We ran PBE-D4 on CHA-framework SiO₂ (3 Ge, Cu sited at Ga) and found that its −ΔE_ads(CO) is 147 kJ/mol, its −ΔE_ads(N2) is 67.9 kJ/mol, its −ΔE_ads(CO2) is 41.6 kJ/mol and its diameter of the largest free sphere (D_f) is 3.1 Å.